Simulation summary

Calculations on ordered FeAl1.5Ga0.5 (C2, monoclinic) (+1% biaxial strain in the (001) plane) with PBEsol yield a mean atomic volume of 13 Å3/atom.